Simulation summary

- MoO2 adsorbed on Mo(110) with an C precoverage of 7.1 nm⁻², simulation cell of 1.12 nm² in the surface plane: rev-vdW-DF2 (remark: the surface itself rearranges; the layer rearranges into a higher form than its reference, and a lower one may exist; the layer has a lower arrangement that the search missed; the search may have missed a lower arrangement of the layer; may include a further rebuilding of the surface) shortest Mo(adsorbate)–Mo(surface) bond length 2.72 Å, nearest-neighbour O_ads–Mo_surf distance 1.89 Å, maximum Mo–O bond distance in the adsorbate 1.92 Å